Calculated properties

1. Sn2SeTe, sheet: HSE06 hybrid DFT calculated minimum vertical band gap 1.271 eV, hole eff. mass (directional harmonic avg.) 0.193 m0
2. PbZnS2 (space group I-42d): DFT (PBEsol) V/N 23 Å3/atom
3. MnFeB8 (space group P2/m): SCAN+rVV10 E_form -0.2 eV atom⁻¹
4. Ti2MnIn (space group P4/mmm): MS2 E_form -0.3 eV atom⁻¹